Relaxed structures from a DFT study of an O vacancy near the interface of monoclinic HfO2(001) on amorphous SiO2

They can include metastable forms and reference structures, such as a clean host or a free molecule. Learned potentials proposed many of the starting structures, and made any amorphous part.

A reaction's end (HHf50O177Si39, charge +1), relaxed in r2SCAN:
267
Lattice="11.4649 0 0 0.1224 11.5557 0 0 0 26.6217" pbc="T T T"
O 10.518 1.827 0.105
O 0.53 4.09 0.063
O 2.902 8.617 0.114
O 7.933 8.813 0.102
O 3.47 11.33 0.106
O 1.207 6.754 0.244
O 6.116 4.351 0.329
H 5.574 6.08 0.274
O 2.808 2.31 0.512
O 9.656 5.301 0.519
O 0.604 9.325 0.512
O 7.467 0.214 0.652
Hf 5.688 11.415 0.693
O 5.393 6.911 0.777
Hf 10.012 9.019 0.977
Hf 3.276 6.711 1.139
Hf 0.798 2.232 1.228
Hf 7.791 4.483 1.244
Hf 9.147 0.771 1.402
Hf 4.739 3.217 1.407
Hf 0.089 5.552 1.593
Hf 2.427 10.108 1.554
Hf 6.848 8.007 1.704
O 1.207 0.314 1.771
O 8.302 2.666 1.774
O 5.831 9.691 1.863
O 10.644 7.352 2.011
O 5.469 1.44 2.371
O 7.748 6.154 2.438
O 10.142 10.666 2.405
O 0.902 3.778 2.554
O 3.301 8.348 2.584
O 10.823 1.737 2.736
O 1.787 6.265 2.728
O 8.59 8.655 2.707
O 6.311 3.994 2.813
O 3.875 10.961 2.783
O 3.577 2.888 3.196
O 10.324 5.111 3.226
O 8.166 0.556 3.287
O 1.268 9.739 3.274
O 5.891 7.577 3.476
Hf 0.226 0.003 3.664
Hf 7.154 2.279 3.695
Hf 2.642 4.599 3.723
Hf 9.498 6.969 3.727
Hf 4.845 9.356 3.767
Hf 3.988 1.061 4.029
Hf 8.679 10.304 4.111
Hf 10.866 3.336 4.173
Hf 6.31 5.673 4.17
Hf 1.779 7.944 4.161
O 1.949 0.806 4.391
O 6.661 10.033 4.443
O 8.858 3.038 4.495
O 4.32 5.383 4.481
O 11.241 7.541 4.558
O 5.876 1.316 5.035
O 10.561 10.55 5.047
O 1.304 3.625 5.109
O 8.217 5.93 5.099
O 3.659 8.258 5.165
O 11.158 1.465 5.335
O 4.382 10.739 5.349
O 6.603 3.786 5.381
O 2.055 6.092 5.397
O 8.961 8.384 5.36
O 3.602 2.067 5.884
O 1.368 8.976 5.917
O 8.287 11.293 5.923
O 10.495 4.39 5.953
O 5.953 6.59 6.04
Hf 1.601 1.742 6.296
Hf 6.285 10.962 6.309
Hf 8.479 4.054 6.355
Hf 3.924 6.357 6.392
Hf 10.851 8.619 6.355
Hf 9.911 0.416 6.724
Hf 5.324 2.753 6.728
Hf 0.772 5.063 6.797
Hf 7.696 7.343 6.793
Hf 3.116 9.661 6.762
O 2.147 11.449 7.036
O 8.971 2.235 7.125
O 4.373 4.537 7.141
O 6.714 9.121 7.09
O 11.321 6.859 7.232
O 10.887 10.27 7.644
O 6.212 1.044 7.655
O 1.657 3.35 7.712
O 8.576 5.65 7.76
O 4.007 7.952 7.77
O 0.103 1.288 7.949
O 4.784 10.516 7.934
O 7.018 3.622 7.996
O 2.445 5.915 8.035
O 9.35 8.193 8.024
O 8.829 0.079 8.518
O 4.277 2.429 8.537
O 2.009 9.3 8.506
O 11.157 4.707 8.619
O 6.669 7.032 8.677
Hf 7.915 1.872 8.915
Hf 1.09 11.115 8.889
Hf 3.323 4.209 8.986
Hf 5.668 8.804 8.954
Hf 10.229 6.515 9.078
Hf 4.702 0.597 9.297
Hf 0.162 2.893 9.384
Hf 7.101 5.204 9.448
Hf 9.381 9.826 9.368
Hf 2.495 7.555 9.469
O 2.706 0.252 9.67
O 7.391 9.537 9.722
O 9.638 2.437 9.868
O 5.095 4.887 9.863
O 0.529 7.101 9.92
O 11.264 10.13 10.205
O 6.592 0.841 10.253
O 2.028 3.176 10.307
O 8.971 5.375 10.396
O 4.436 7.733 10.394
O 0.461 0.993 10.549
O 7.335 3.292 10.541
O 5.135 10.232 10.516
O 2.831 5.605 10.636
O 9.688 7.923 10.72
O 4.317 1.615 11.077
O 2.114 8.841 11.107
O 8.968 10.957 11.134
O 11.254 3.864 11.262
Hf 2.312 1.21 11.544
O 6.718 6.11 11.518
Hf 9.216 3.623 11.604
Hf 4.71 5.915 11.642
Hf 7.058 10.464 11.61
Hf 0.113 8.252 11.716
Hf 6.131 2.194 11.806
Hf 10.751 11.539 11.84
Hf 3.859 9.466 11.912
Hf 1.556 4.591 12.044
Hf 8.407 7.03 12.396
O 7.52 8.759 12.369
O 3.024 11.141 12.356
O 5.006 3.851 12.49
O 1.462 6.877 12.57
O 10.994 9.833 12.709
O 9.638 1.66 12.798
O 7.213 0.667 12.881
O 2.54 2.888 12.858
O 4.009 7.708 13.006
O 0.697 0.658 13.147
O 7.607 3.073 13.057
O 9.351 4.941 13.096
O 5.458 10.507 13.089
O 10.479 7.074 13.17
O 3.284 5.392 13.274
O 4.774 1.59 13.62
Si 3.999 3.1 13.557
Si 2.713 6.885 13.597
Si 8.25 1.705 13.658
O 0.473 4.781 13.661
Si 10.587 5.589 13.945
Si 5.029 0.038 14.256
O 1.594 9.822 14.262
O 8.058 6.937 14.365
Si 0.832 11.292 14.471
O 3.904 3.546 15.061
O 2.288 7.4 15.072
O 3.927 11.008 15.092
O 10.784 11.036 15.051
O 8.203 1.672 15.279
O 6.143 0.235 15.395
O 10.405 5.408 15.543
Si 1.585 8.792 15.533
O 8.93 9.137 15.538
O 1.529 0.415 15.713
Si 8.204 7.684 15.774
O 11.493 8.634 15.916
Si 10.331 9.781 15.991
Si 6.892 1.377 16.245
Si 2.896 11.108 16.317
O 5.994 2.727 16.44
O 6.746 7.868 16.423
Si 4.607 3.58 16.503
O 2.408 9.591 16.692
O 4.8 5.148 16.826
O 9.016 6.922 16.982
Si 10.242 5.878 17.08
O 3.511 2.957 17.502
O 10.232 10.318 17.496
O 3.414 0.305 17.582
O 0.13 6.607 17.589
O 7.213 0.776 17.709
O 4.546 7.713 17.652
Si 6.052 8.329 17.791
Si 4.181 6.154 17.942
O 6.284 9.917 17.875
O 2.597 5.981 18.082
O 10.005 4.697 18.209
Si 3.063 1.683 18.371
O 1.487 1.693 18.692
Si 7.025 11.081 18.723
Si 1.199 6.373 18.769
Si 10.058 10.57 19.068
O 6.608 7.72 19.206
O 4.906 5.706 19.317
O 8.46 10.66 19.371
O 10.726 0.363 19.457
O 1.369 7.713 19.641
O 3.963 1.741 19.695
Si 10.704 4.384 19.67
O 0.651 5.18 19.714
Si 0.368 1.466 19.846
O 10.758 9.366 19.908
O 5.954 11.404 19.889
O 11.001 2.835 19.978
Si 6.1 6.464 20.087
O 7.345 5.479 20.327
Si 0.741 8.917 20.488
O 1.819 10.139 20.457
Si 4.811 0.804 20.689
O 9.782 4.878 20.912
O 1.17 1.014 21.209
O 5.812 1.754 21.518
Si 8.319 5.036 21.535
O 5.464 6.845 21.545
O 3.674 0.01 21.568
Si 2.191 11.255 21.587
O 0.563 8.477 22.048
O 7.736 3.626 22.144
O 5.188 4.22 22.064
Si 6.243 3.024 22.384
Si 5.036 5.731 22.638
O 8.313 6.215 22.682
O 1.712 10.619 23.03
O 3.577 5.92 23.263
Si 0.761 9.328 23.403
O 6.123 2.458 23.914
O 6.039 5.835 23.91
Si 7.423 6.628 23.978
O 10.788 9.781 23.976
O 7.12 8.187 24.245
O 10.16 0.684 24.329
O 11.24 2.983 24.42
O 1.739 4.655 24.395
O 8.29 10.426 24.508
O 3.599 1.393 24.612
Si 3.246 5.138 24.649
O 1.365 8.398 24.593
O 10.74 5.51 24.757
Si 9.825 10.756 24.803
Si 4.87 2.404 24.906
O 4.188 3.85 24.907
Si 0.344 4.35 25.066
Si 11.114 1.604 25.202
O 8.169 6.061 25.312
Si 7.276 9.427 25.29
O 1.156 1.079 25.665
O 5.947 10.212 25.721
Si 9.711 6.227 25.767
O 3.473 6.013 25.948
Si 2.784 1.096 25.981
O 10.185 7.727 26.013
Si 1.397 8.239 26.189
O 5.292 1.872 26.402
O 9.98 10.76 26.428

A reaction's end (HHf50O177Si39, charge +1), relaxed in r2SCAN:
267
Lattice="11.4649 0 0 0.1224 11.5557 0 0 0 26.6217" pbc="T T T"
O 10.493 1.836 0.114
O 0.548 4.082 0.058
O 2.885 8.594 0.113
O 7.922 8.804 0.123
O 3.435 11.303 0.086
O 1.138 6.749 0.201
O 6.136 4.137 0.284
O 2.813 2.296 0.51
O 9.678 5.302 0.547
O 0.601 9.335 0.514
O 7.449 0.215 0.647
Hf 5.68 11.352 0.67
O 5.356 6.913 0.972
Hf 9.992 9.021 0.99
Hf 3.424 6.808 1.06
Hf 0.785 2.233 1.223
Hf 7.752 4.493 1.215
Hf 9.122 0.786 1.403
Hf 4.776 3.106 1.355
Hf 0.127 5.576 1.581
Hf 2.408 10.115 1.564
H 3.674 4.826 1.74
Hf 6.809 7.958 1.693
O 1.201 0.324 1.779
O 8.307 2.697 1.788
O 5.833 9.694 1.879
O 10.674 7.368 2.02
O 5.487 1.446 2.346
O 10.137 10.697 2.407
O 0.951 3.785 2.548
O 7.767 6.151 2.457
O 3.289 8.399 2.598
O 10.825 1.764 2.738
O 1.874 6.236 2.708
O 8.616 8.667 2.718
O 6.29 4.023 2.798
O 3.875 10.992 2.771
O 3.574 2.904 3.186
O 10.376 5.133 3.247
O 8.164 0.583 3.294
O 1.251 9.752 3.284
O 5.96 7.62 3.564
Hf 0.214 0.017 3.666
Hf 7.156 2.312 3.692
Hf 9.505 6.984 3.721
Hf 2.588 4.58 3.784
Hf 4.857 9.368 3.764
Hf 3.975 1.071 4.031
Hf 1.789 7.949 4.146
Hf 8.677 10.313 4.101
Hf 10.855 3.354 4.17
Hf 6.33 5.69 4.173
O 1.944 0.816 4.398
O 4.317 5.418 4.409
O 6.663 10.082 4.438
O 8.861 3.062 4.495
O 11.256 7.544 4.561
O 5.867 1.335 5.022
O 10.561 10.561 5.049
O 1.313 3.638 5.119
O 8.236 5.937 5.115
O 3.663 8.254 5.164
O 11.16 1.478 5.341
O 4.377 10.746 5.343
O 6.608 3.793 5.374
O 2.059 6.074 5.393
O 8.97 8.393 5.364
O 3.594 2.075 5.883
O 1.379 8.973 5.912
O 8.29 11.297 5.931
O 10.503 4.378 5.972
O 5.961 6.557 6.064
Hf 1.597 1.733 6.307
Hf 10.858 8.625 6.35
Hf 6.29 10.97 6.304
Hf 8.481 4.066 6.363
Hf 3.935 6.366 6.38
Hf 9.911 0.421 6.724
Hf 5.326 2.757 6.719
Hf 0.767 5.073 6.819
Hf 7.705 7.348 6.794
Hf 3.123 9.659 6.758
O 2.149 11.448 7.036
O 8.968 2.24 7.123
O 4.351 4.531 7.112
O 6.706 9.118 7.076
O 11.323 6.866 7.239
O 6.214 1.051 7.65
O 10.891 10.273 7.644
O 1.652 3.35 7.715
O 8.584 5.654 7.772
O 4.013 7.95 7.764
O 4.786 10.52 7.93
O 0.106 1.287 7.953
O 7.014 3.631 7.991
O 2.448 5.921 8.032
O 9.35 8.197 8.024
O 8.836 0.087 8.522
O 4.28 2.434 8.532
O 2.015 9.3 8.503
O 11.162 4.716 8.633
O 6.681 7.041 8.683
Hf 7.915 1.878 8.912
Hf 1.093 11.113 8.891
Hf 3.324 4.211 8.98
Hf 5.671 8.808 8.95
Hf 10.227 6.525 9.086
Hf 4.704 0.6 9.292
Hf 0.164 2.894 9.388
Hf 7.104 5.211 9.45
Hf 9.385 9.832 9.366
Hf 2.497 7.556 9.468
O 2.708 0.256 9.667
O 7.393 9.547 9.712
O 5.095 4.896 9.85
O 9.638 2.444 9.865
O 0.531 7.105 9.921
O 6.594 0.844 10.248
O 11.268 10.131 10.206
O 2.033 3.178 10.305
O 8.973 5.383 10.407
O 4.438 7.736 10.39
O 0.463 0.995 10.549
O 7.336 3.296 10.538
O 5.138 10.234 10.511
O 2.833 5.606 10.633
O 9.691 7.928 10.72
O 4.32 1.615 11.073
O 2.117 8.842 11.107
O 8.97 10.957 11.134
O 11.257 3.859 11.267
Hf 2.315 1.21 11.543
O 6.717 6.109 11.517
Hf 9.217 3.624 11.606
Hf 4.709 5.916 11.638
Hf 7.06 10.463 11.605
Hf 0.117 8.254 11.718
Hf 6.133 2.194 11.801
Hf 10.753 11.539 11.84
Hf 3.863 9.466 11.909
Hf 1.559 4.591 12.043
Hf 8.41 7.028 12.393
O 7.52 8.756 12.359
O 3.027 11.14 12.352
O 5.007 3.851 12.482
O 1.466 6.876 12.568
O 10.993 9.834 12.71
O 9.639 1.66 12.797
O 7.214 0.667 12.877
O 2.542 2.888 12.856
O 4.012 7.706 13.003
O 0.7 0.656 13.147
O 7.607 3.071 13.055
O 9.355 4.936 13.101
O 5.461 10.506 13.084
O 10.483 7.071 13.167
O 3.287 5.391 13.27
O 4.776 1.59 13.616
Si 4.003 3.101 13.553
Si 2.716 6.883 13.595
Si 8.25 1.703 13.655
O 0.479 4.782 13.662
Si 10.591 5.587 13.948
Si 5.031 0.037 14.251
O 1.593 9.817 14.259
O 8.068 6.937 14.363
Si 0.833 11.288 14.469
O 10.784 11.036 15.048
O 3.913 3.549 15.055
O 2.288 7.396 15.069
O 3.928 11.005 15.083
O 8.204 1.669 15.276
O 6.143 0.233 15.391
O 10.413 5.406 15.546
Si 1.585 8.788 15.531
O 8.928 9.139 15.539
O 1.531 0.409 15.712
Si 8.213 7.681 15.774
O 11.493 8.634 15.917
Si 10.331 9.782 15.991
Si 6.894 1.372 16.242
Si 2.9 11.102 16.312
O 5.997 2.721 16.439
O 6.753 7.843 16.426
Si 4.611 3.576 16.5
O 2.413 9.585 16.688
O 4.805 5.141 16.829
O 9.036 6.93 16.982
Si 10.257 5.88 17.083
O 3.51 2.949 17.491
O 10.232 10.324 17.493
O 3.421 0.297 17.574
O 0.152 6.599 17.585
O 7.216 0.768 17.705
O 4.557 7.704 17.663
Si 6.066 8.314 17.794
O 6.305 9.902 17.862
Si 4.195 6.143 17.953
O 2.613 5.97 18.104
O 10.01 4.707 18.217
Si 3.066 1.675 18.362
O 1.49 1.681 18.682
Si 7.03 11.069 18.716
Si 1.211 6.371 18.777
Si 10.061 10.569 19.067
O 6.624 7.712 19.212
O 4.934 5.69 19.319
O 8.463 10.658 19.373
O 10.729 0.361 19.461
O 1.377 7.715 19.643
O 3.966 1.733 19.686
Si 10.71 4.385 19.677
O 0.654 5.184 19.725
Si 0.374 1.463 19.84
O 10.762 9.361 19.9
O 5.944 11.38 19.872
O 11.01 2.834 19.967
Si 6.12 6.455 20.096
O 7.368 5.478 20.349
Si 0.745 8.919 20.488
O 1.821 10.142 20.455
Si 4.815 0.791 20.675
O 9.793 4.86 20.929
O 1.177 1.02 21.203
O 5.832 1.734 21.488
O 3.678 0.008 21.564
Si 8.331 5.015 21.558
O 5.473 6.831 21.551
Si 2.195 11.258 21.584
O 5.191 4.196 22.041
O 0.562 8.486 22.048
O 7.74 3.6 22.148
Si 6.243 3.001 22.369
Si 5.041 5.703 22.629
O 8.328 6.17 22.726
O 1.711 10.629 23.028
O 3.576 5.886 23.239
Si 0.758 9.341 23.402
O 6.091 2.423 23.892
O 6.036 5.783 23.907
Si 7.419 6.57 24.016
O 10.785 9.794 23.973
O 10.126 0.686 24.341
O 7.127 8.133 24.268
O 11.204 2.989 24.426
O 1.726 4.626 24.364
O 8.281 10.39 24.514
O 3.547 1.379 24.583
Si 3.231 5.115 24.627
O 1.363 8.418 24.594
O 10.737 5.517 24.77
Si 9.81 10.748 24.811
Si 4.834 2.37 24.877
O 4.165 3.824 24.913
Si 0.337 4.35 25.063
Si 11.081 1.61 25.209
Si 7.28 9.382 25.298
O 8.159 6.007 25.359
O 1.128 1.093 25.682
O 5.936 10.158 25.712
Si 9.71 6.22 25.793
O 3.423 6.012 25.912
Si 2.763 1.081 25.971
O 10.146 7.736 26.015
Si 1.363 8.229 26.188
O 5.244 1.776 26.359
O 9.967 10.758 26.435

A reaction's end (HHf50O177Si39, charge +1), relaxed in r2SCAN:
267
Lattice="11.4649 0 0 0.1224 11.5557 0 0 0 26.6217" pbc="T T T"
O 10.524 1.827 0.086
O 0.501 4.085 0.073
O 2.909 8.617 0.119
O 7.932 8.803 0.103
O 3.472 11.311 0.109
O 1.31 6.697 0.199
O 6.091 4.227 0.289
O 2.775 2.295 0.494
O 9.631 5.286 0.549
O 0.598 9.28 0.518
O 7.461 0.237 0.62
Hf 5.686 11.4 0.704
O 5.286 6.991 0.869
Hf 9.986 9.005 0.982
Hf 0.784 2.23 1.237
Hf 7.727 4.48 1.226
Hf 3.354 6.787 1.205
Hf 9.133 0.781 1.395
Hf 4.719 3.204 1.396
Hf 0.113 5.562 1.599
Hf 2.41 10.112 1.564
Hf 6.77 7.958 1.661
O 1.194 0.309 1.77
O 8.295 2.679 1.776
O 5.849 9.718 1.89
O 10.667 7.351 2.003
O 5.456 1.433 2.364
O 7.724 6.152 2.436
O 10.133 10.674 2.395
O 0.899 3.778 2.557
O 3.286 8.35 2.604
O 10.812 1.741 2.734
O 8.599 8.651 2.703
O 6.283 4 2.803
O 1.782 6.284 2.76
O 3.856 10.956 2.792
O 3.563 2.888 3.204
O 10.343 5.127 3.235
O 8.151 0.558 3.274
O 1.255 9.742 3.281
O 5.914 7.599 3.517
Hf 0.21 0.004 3.668
Hf 7.145 2.285 3.686
Hf 2.623 4.597 3.728
Hf 9.484 6.978 3.715
Hf 4.859 9.366 3.778
Hf 3.977 1.062 4.032
Hf 8.67 10.297 4.096
Hf 10.852 3.346 4.173
Hf 6.308 5.682 4.168
Hf 1.761 7.948 4.181
O 1.937 0.808 4.392
O 8.848 3.043 4.493
O 4.306 5.412 4.451
O 6.658 10.051 4.454
O 11.224 7.554 4.563
O 5.868 1.325 5.032
O 10.55 10.549 5.044
O 1.295 3.629 5.112
O 8.217 5.934 5.098
O 3.651 8.265 5.173
O 11.147 1.466 5.335
O 6.593 3.793 5.375
O 2.046 6.093 5.411
O 8.946 8.39 5.363
O 4.38 10.746 5.355
O 3.592 2.064 5.887
O 1.357 8.977 5.935
O 8.284 11.299 5.92
O 10.487 4.387 5.96
O 5.949 6.579 6.05
Hf 1.59 1.743 6.296
Hf 6.286 10.969 6.313
Hf 8.469 4.06 6.354
Hf 3.918 6.364 6.391
Hf 10.835 8.623 6.358
Hf 9.901 0.42 6.721
Hf 5.317 2.757 6.723
Hf 0.764 5.066 6.802
Hf 7.689 7.346 6.792
Hf 3.113 9.664 6.766
O 2.139 11.451 7.036
O 8.962 2.239 7.124
O 4.356 4.536 7.129
O 6.706 9.123 7.092
O 11.311 6.86 7.235
O 10.879 10.276 7.646
O 6.208 1.051 7.656
O 1.65 3.352 7.714
O 8.571 5.653 7.763
O 4.003 7.953 7.773
O 0.097 1.291 7.95
O 4.78 10.52 7.939
O 7.009 3.628 7.993
O 2.44 5.919 8.041
O 9.344 8.197 8.027
O 8.821 0.084 8.52
O 4.274 2.433 8.537
O 2.01 9.305 8.514
O 11.152 4.711 8.625
O 6.666 7.036 8.681
Hf 7.909 1.877 8.913
Hf 1.085 11.118 8.888
Hf 3.318 4.211 8.985
Hf 5.665 8.808 8.957
Hf 10.225 6.519 9.08
Hf 4.699 0.601 9.296
Hf 0.159 2.895 9.384
Hf 7.096 5.208 9.447
Hf 9.379 9.832 9.368
Hf 2.492 7.556 9.47
O 2.703 0.257 9.669
O 7.389 9.539 9.724
O 9.634 2.441 9.867
O 5.091 4.892 9.861
O 0.526 7.103 9.923
O 11.262 10.131 10.207
O 6.59 0.842 10.254
O 2.025 3.178 10.307
O 8.966 5.382 10.403
O 4.433 7.735 10.397
O 7.331 3.295 10.539
O 5.134 10.234 10.519
O 0.457 0.995 10.55
O 2.829 5.606 10.642
O 9.687 7.925 10.725
O 4.315 1.619 11.076
O 2.112 8.839 11.115
O 8.967 10.957 11.138
O 11.252 3.866 11.265
Hf 2.31 1.21 11.542
O 6.714 6.111 11.519
Hf 9.213 3.624 11.602
Hf 4.707 5.916 11.644
Hf 7.058 10.461 11.611
Hf 0.114 8.25 11.72
Hf 6.13 2.194 11.804
Hf 10.751 11.536 11.842
Hf 3.858 9.465 11.913
Hf 1.553 4.591 12.047
Hf 8.411 7.027 12.385
O 7.523 8.757 12.37
O 3.026 11.143 12.356
O 5.005 3.852 12.495
O 1.463 6.876 12.579
O 10.997 9.832 12.715
O 9.639 1.658 12.798
O 7.211 0.666 12.883
O 2.538 2.888 12.855
O 4.011 7.706 13.009
O 0.699 0.66 13.149
O 7.606 3.071 13.056
O 9.351 4.935 13.099
O 5.459 10.503 13.093
O 10.483 7.068 13.171
O 3.285 5.389 13.283
O 4.776 1.589 13.616
Si 3.995 3.097 13.556
Si 2.716 6.883 13.603
Si 8.25 1.703 13.655
O 0.474 4.779 13.667
Si 10.586 5.584 13.949
Si 5.032 0.039 14.254
O 1.6 9.827 14.269
O 8.079 6.932 14.361
Si 0.839 11.297 14.474
O 3.885 3.518 15.066
O 2.296 7.405 15.079
O 3.931 11.015 15.094
O 10.791 11.042 15.057
O 8.207 1.673 15.278
O 6.144 0.238 15.396
O 10.405 5.397 15.549
Si 1.595 8.798 15.539
O 8.942 9.14 15.537
O 1.534 0.422 15.719
Si 8.224 7.684 15.764
O 11.505 8.641 15.93
Si 10.341 9.787 15.995
Si 6.895 1.381 16.241
Si 2.903 11.118 16.321
O 6.001 2.735 16.433
O 6.759 7.863 16.401
Si 4.61 3.582 16.495
O 2.42 9.599 16.698
O 4.795 5.158 16.788
O 9.037 6.933 16.983
Si 10.255 5.879 17.084
O 3.536 2.973 17.527
O 10.234 10.325 17.5
O 3.425 0.318 17.583
O 0.16 6.588 17.579
O 7.213 0.782 17.708
O 4.573 7.713 17.664
Si 6.084 8.322 17.777
Si 4.207 6.15 17.931
O 6.316 9.908 17.872
O 2.627 5.982 18.114
O 10.011 4.715 18.234
Si 3.083 1.692 18.382
O 1.507 1.705 18.706
Si 7.038 11.082 18.72
Si 1.217 6.374 18.773
Si 10.069 10.58 19.071
O 6.674 7.693 19.172
O 4.972 5.672 19.277
O 8.471 10.679 19.379
O 10.744 0.37 19.459
O 1.369 7.721 19.636
O 3.982 1.738 19.71
Si 10.72 4.393 19.689
O 0.667 5.188 19.727
Si 0.384 1.472 19.854
O 10.76 9.373 19.914
O 5.956 11.388 19.882
O 11.017 2.841 19.988
Si 6.161 6.438 20.045
O 7.391 5.447 20.328
Si 0.743 8.92 20.491
O 1.822 10.141 20.46
Si 4.822 0.784 20.694
O 9.815 4.877 20.952
O 1.183 1.016 21.218
O 5.834 1.71 21.542
O 5.504 6.839 21.494
Si 8.34 5.002 21.557
Si 2.198 11.251 21.593
O 3.805 11.551 21.572
O 5.259 4.207 22.012
O 0.57 8.475 22.051
O 7.774 3.577 22.152
Si 6.273 2.992 22.383
Si 5.053 5.714 22.555
O 8.268 6.163 22.72
O 1.72 10.613 23.035
O 3.542 5.824 23.085
Si 0.767 9.324 23.41
O 6.087 2.494 23.926
O 5.949 5.885 23.908
Si 7.383 6.614 24.006
O 10.795 9.78 23.978
O 10.155 0.688 24.324
O 7.11 8.179 24.252
O 11.376 2.948 24.406
O 1.674 4.88 24.48
Si 3.226 5.144 24.514
O 8.293 10.413 24.504
O 3.558 1.389 24.591
O 1.376 8.389 24.595
O 10.621 5.421 24.755
Si 9.826 10.754 24.804
Si 4.822 2.399 24.902
O 4.092 3.847 24.885
Si 0.306 4.355 25.091
Si 11.142 1.577 25.196
Si 7.279 9.422 25.299
O 8.1 6.041 25.354
O 1.151 0.99 25.661
O 3.672 6.213 25.697
H 4.639 6.351 25.676
O 5.944 10.196 25.724
Si 9.658 6.192 25.796
Si 2.773 1.066 25.979
O 10.178 7.679 26.018
Si 1.41 8.216 26.194
O 5.226 1.843 26.385
O 9.984 10.749 26.425
